Calculated properties

BaCo₂P₂(1 0 3) slab (space group I4/mmm, No. 139), non-spin-polarized | DFT-r2SCAN | surface energy 0.96 J/m2
Mn₃ZnB₄(1 1 1) slab (space group Pmmm, No. 47) | DFT-PBEsol | surface energy 2.31 J/m2
SrLaMgTaO6 (space group P21), (111) surface | DFT-r2SCAN | surface energy 1.39 J/m2
Au₄Al₃(1 1 0) slab (space group I4/mmm, No. 139) | DFT-r2SCAN | surface energy 0.69 J/m2
Hf₄Ru₇As₆(2 1 1) slab (space group Im3̄m, No. 229) | DFT-r2SCAN | surface energy 1.62 J/m2
Hf₂TaN₂(0 0 1) slab (space group P4/nmm, No. 129) | DFT-r2SCAN | surface energy 1.46 J/m2
Ti₂BN(1 0 1̄) slab (space group P2₁/m, No. 11) | DFT-r2SCAN | surface energy 2.54 J/m2
NiAl₄GeO₉(0 0 1) slab (space group Cc, No. 9) | r2SCAN+U (remark: may be polar) | surface energy 1.81 J/m2